A surface Ga atom (bonded to 4 O, and to N of the adsorbate; 0.8 Å below the adsorbate-free surface's top heavy atom) beside intact adsorbed Ti(NMe2)4 on a-InGaZnO₄ functionalized with OH at 6.9 groups/nm² (surface coverage 0.86 nm⁻²) was studied in PBEsol ΔSCF on r²SCAN+rVV10 geometries (remark: its lab check passed, but had no case like this; one small patch, and a learned potential made the glass; the surface is metastable, as it has a lower form), where its gallium 2p3/2 core-electron binding energy shift (ΔCEBE) from the same level in the substrate equals -0.04 eV.